We ran rev-vdW-DF2 on CH3 adsorbed on Mo(321) already carrying 5.4 C adatoms per square nanometre (cell cross-section 1.11 nm^2) (remark: the surface itself rearranges; the layer rearranges into a lower form than its reference) and found that its nearest surface Mo distance from adsorbate C is 2.21 Å and its largest C-H bond length inside the adsorbate is 1.12 Å.